1. Si [Fd-3m], ordered Sn-for-Si substitution (1 per 16 Si sites), F-43m Si15Sn cell, zero net charge, (111)[11-2] shear deformation with all other strains free to relax: r²SCAN distance between the Si-Sn neighbours that the load stretches most (at 0% shear strain) 2.505 Å, distance between the Si-Sn neighbours that the load stretches most (at 1.4% shear strain) 2.508 Å, distance between the Si-Sn neighbours that the load stretches most (at 3.5% shear strain) 2.512 Å, distance between the Si-Sn neighbours that the load stretches most (at 7% shear strain) 2.517 Å, distance between the Si-Sn neighbours that the load stretches most (at 10.5% shear strain) 2.525 Å, distance between the Si-Sn neighbours that the load stretches most (at 14% shear strain) 2.530 Å